Calculated properties

Crystal & Space group & System & Theory & net magnetic moment μ [Bohr magnetons per atom] \\
\hline
titanium(III) borate & R-3c & lattice parameters set to LuBO3 values & RPBE+U & 0.2 \\